Computed values

At the GGA-PBEsol level, a neutral vacancy on the Zn sublattice (site 2 of 2) in NbPt₁₂Zn₃ (P4/mmm) (vs. pure elements, 32 atoms/cell) shows a formation energy of 2.33 eV.